Calculations on a freestanding 0.69 nm thick membrane with (100) surface orientation, made of niobium arsenide NbAs (No. 109) (4 atomic layers thick, top surface covered by an ordered fluorine overlayer at 2.4 atoms nm⁻²) with DFT-r2SCAN (remark: not checked against measurements) yield an adsorption energy per F atom (against ½ F2, negative if bound, without zero-point energy) of -5.18 eV.

Calculations on a freestanding 3.11 nm thick membrane with (111) surface orientation, made of Ir (No. 225) (14 atomic layers thick, top surface covered by an ordered fluorine overlayer at 7.8 atoms nm⁻²) with RPBE on rescaled r2SCAN geometries (remark: not checked against measurements) yield an adsorption energy per F atom (against ½ F2, negative if bound, without zero-point energy) of -2.13 eV.

Calculations on a free-standing 0.67 nm thick (100) film of NbP (I41md) (4 atomic layers, with 2.6 F atoms/nm² adsorbed in an ordered layer on the top face) with DFT-r2SCAN (remark: not checked against measurements) yield an adsorption energy per F atom (against ½ F2, negative if bound, without zero-point energy) of -5.18 eV.

With RPBE on rescaled r2SCAN geometries, we obtain for a free-standing 0.76 nm thick (111) film of CoSi (P213) (12 atomic layers, unlike faces with the top one Co-terminated and cut 0.71 Å above the next Si layer, with 3 F atoms/nm² adsorbed in an ordered layer on the top face) (remark: not checked against measurements) an adsorption energy per F atom (against ½ F2, negative if bound, without zero-point energy) of -3.40 eV.